First-principles data

Within DFT-r2SCAN, Sc8Ge3PTe4 [R-3m] is found to have a reflectance (450 nm) of 39 %, a reflectance (550 nm) of 38 %, a reflectance (633 nm) of 44 % and a reflectance (650 nm) of 45 %.
Within r²SCAN+rVV10, La4PdPtI2 [P2/m] is found to have a reflectance (450 nm) of 29 %, a reflectance (550 nm) of 31 %, a reflectance (633 nm) of 37 % and a reflectance (650 nm) of 39 %.
Within DFT-r2SCAN, HfRhPdAu [Pmmm] is found to have a permittivity at 633 nm (ε1) of 30 and a permittivity at 633 nm (ε2) of 34.
Within DFT-r2SCAN, TiPd8 [I4/mmm] is found to have an interband ε2 (0.5 eV) of 72, an interband ε2 (0.75 eV) of 54, an interband ε2 (1 eV) of 42, an interband ε2 (1.25 eV) of 38, an interband ε2 (1.5 eV) of 38 and an interband ε2 (2 eV) of 29.
Within r²SCAN+rVV10, Na2Ga3Sb3 [Pnma] is found to have an energy above hull of 0.0 meV/atom, a cohesive energy of 2.82 eV/atom, a density of 4.98 g/cm³ and a formation energy with spin-orbit coupling of -0.351 eV/atom.
CuSb2F8 [C2/m] was studied in r²SCAN+U+rVV10, where its field gradient Vzz (Cu) equals 21.2 ×10²¹ V/m², its field gradient's asymmetry (Cu) equals 0.29, its quadrupole coupling size (Cu) equals 113 MHz, its highest NQR line (Cu) equals 57.1 MHz, its field gradient Vzz (Sb) equals -27.3 ×10²¹ V/m² and its field gradient's asymmetry (Sb) equals 0.70.
Cs2PaBr2Cl4 [C2/m] was studied in r²SCAN+rVV10, where its gap slope with pressure equals -7.2 meV/GPa, its calculated gap slope with log volume equals 0.12 eV, its calculated least direct gap slope with log volume equals 0.12 eV, its log moment slope with log volume equals 0.03 and its hydrostatic bulk modulus equals 16.9 GPa.
Within DFT-r2SCAN, NbNi4Zn3 [R-3m] is found to have an elastic constant (C11) of 280 GPa, an elastic constant (C12) of 143 GPa, an elastic constant (C13) of 102 GPa, an elastic constant (C33) of 340 GPa, an elastic constant (C44) of 31.7 GPa and an elastic constant (C14) of -42.0 GPa.
C8H12MnN2O4S [Pmc21] was studied in DFT-HSE06, where its calculated band gap equals 4.65 eV.
Sc3Cu2Ag [P4/mmm] was studied in DFT-r2SCAN, where its interband ε2 (0.5 eV) equals 81, its interband ε2 (0.75 eV) equals 31, its interband ε2 (1 eV) equals 12, its interband ε2 (1.25 eV) equals 8.1, its interband ε2 (1.5 eV) equals 7.6 and its interband ε2 (2 eV) equals 6.8.
Within DFT-r2SCAN, Zr6MnRu5 [Immm] is found to have an absorption of a small sphere in water (400 to 700 nm) of 9.4 μm²/μm³ and an absorption of a small sphere in water (700 to 1350 nm) of 4.4 μm²/μm³.
La3Cu4 [Cmcm] was studied in DFT-r2SCAN, where its permittivity at 633 nm (ε1) equals -12 and its permittivity at 633 nm (ε2) equals 19.